DFT results

Na2HgSI (space group P4/mmm)
functional: PET-OMAD-S (machine-learned potential)
heat of formation: -0.82 eV/atom

AlVC2 (space group P63mc)
functional: PET-OMat-S (machine-learned potential)
heat of formation: 0.12 eV/atom

Ge2N2O (space group Cmc21)
functional: DFT-LDA
heat of formation: -0.90 eV/atom

Cd4ZnHgTe6 (space group Pm)
functional: DFT (r2SCAN)
heat of formation: -0.49 eV/atom

AlB3Sb2As2 (space group Pm)
functional: DFT (r2SCAN)
heat of formation: 0.23 eV/atom

InGaAlP3 (space group P3m1)
functional: DFT-LDA
remark: doubtful: it includes the strain energy of another functional's geometry
heat of formation: -0.36 eV/atom

δ-GaSe (space group P63mc)
functional: DFT-LDA
remark: doubtful: it includes the strain energy of another functional's geometry
heat of formation: -0.54 eV/atom
expt.: GaSe (phase not stated): formation enthalpy -146.4 kJ/mol (298 K)

In4As3P (space group P-43m)
functional: DFT-LDA
heat of formation: -0.20 eV/atom